Simulation summary

When an O atom (neighbours Ga at 1.80 Å (which has 4 O), Ga at 1.83 Å (4 O); 2.56 Å from the defect) at interstitial H (charge -1; as H on metal; nearest metals Ga at 1.7 Å, Zn at 1.9 Å, Ga at 2.5 Å, Ga at 2.6 Å and Ga at 3.2 Å) in amorphous In-Ga-Zn oxide (In:Ga:Zn = 1:4:1) is calculated with HSE06 on r2SCAN geometries (remark: such values missed their lab check; a learned potential made the glass; usually not the lowest form at this charge), the ¹⁷O quadrupolar coupling constant C_Q is -6.52 MHz and the quadrupole asymmetry parameter η is 0.39.